Calculated properties

When Co migration by the vacancy mechanism in hcp Ru in P63/mmc (path: the lowest for long-range travel, on Ru's site, paired with a vacancy of Ru) is calculated with DFT (r2SCAN) (remark: a rival form or path lies close; the same calculation in PBEsol missed its lab check), the activation volume for migration (positive when the barrier increases with pressure) is 2.1 Å^3, the rate of change of the diffusion barrier with equibiaxial tensile strain in the (001) plane is -79 meV/%, the lowest (signed) strain coefficient of the migration energy among orientations, under uniaxial tension along [100] is -57 meV/% and the max. dE_m/dε over orientations (uniaxial stress ∥ [100], tensile ε > 0) is 18 meV/%.
When V_{W}-mediated Ti_{W} diffusion in alpha-tungsten (path: the lowest for long-range travel) is calculated with RPBE (remark: a rival form or path lies close; the same calculation in PBEsol missed its lab check), the activation volume for migration (positive when the barrier increases with pressure) is 1.2 Å^3, the biaxial strain sensitivity of the activation energy for migration, (110) plane, tension positive, signed minimum over orientations is -81 meV/%, the highest slope of migration energy vs. tensile biaxial strain in the (110) plane among hop orientations is 33 meV/%, the lowest (signed) strain coefficient of the migration energy among orientations, under uniaxial tension along [100] is -13 meV/% and the max. dE_m/dε over orientations (uniaxial stress ∥ [100], tensile ε > 0) is -4 meV/%.